Computed values

## clean β-Si3N4(10-10) surface, surface N atom (bonded to 4 Si; 1.9 Å below the surface's top heavy atom; one of 3 alike)
HSE06 ΔSCF on r2SCAN+rVV10 geometries results
remark: its lab check passed, but had no case like this
binding energy Eb of the nitrogen 1s level with respect to the vacuum level on a scale anchored to one measured peak: 404.24 eV

## OH-terminated amorphous SiO2 (4.1 OH nm⁻²), N atom (in a molecule with no bond to the surface; bonded to 3 C; accepting an H bond from O) of intact adsorbed NEt3, coverage 0.69 per nm²
r2SCAN ΔSCF on r2SCAN+rVV10 geometries results
remark: its lab check passed, but had no case like this; one small patch, and a learned potential made the glass; the surface is metastable, as it has a lower form; at best metastable, as a reacted form is lower
EB(N 1s) (adsorbate-free surface E_vac = 0, calibrated to one experimental line): 404.83 eV